Calculations on SnV₃ in P6₃/mmc (on the lattice of Ti3Sn) with r2SCAN meta-GGA yield a D(E) averaged from about 0.2 eV below to about 0.2 eV above E_F of 1.234 states/eV per atom.
With vdW-DF2, we obtain for ordered Zr₀.₅Ti₀.₅Si₂ in F222 (+3.38% shear strain between [010] and [100]) a D(E) averaged from about 0.2 eV below to about 0.2 eV above E_F of 0.398 states/eV per atom, an E(ε) − E(0) of 4.502 meV per atom and a shear stress component of 2.549 GPa.
Calculations on WN in I4/mmm with DFT (PBEsol) yield a D(E) averaged from about 0.2 eV below to about 0.2 eV above E_F of 0.396 states/eV per atom.
With DFT (PBE), we obtain for BiAlAg₆ in Pmm2 (+1.5% uniaxial strain along [010], other dimensions held) a D(E) averaged from about 0.2 eV below to about 0.2 eV above E_F of 0.295 states/eV per atom.